DFT results

When a C atom (bonded to 2 H and 2 C; one of 2 alike) of intact adsorbed trimethyl(pyrrolidino)silane on dried amorphous SiO2 surface with strained, exposed Si and a free OH density of 1.4 nm⁻² (coverage = 0.69/nm2) is calculated with r2SCAN+rVV10 (remark: one small patch, and a learned potential made the glass; the surface is metastable, as it has a lower form), the bond length C-H is 1.09 Å, the shortest bond length C-C is 1.51 Å, the longest bond length C-C is 1.54 Å and the height above the adsorbate-free surface's top heavy atom is 0.6 Å.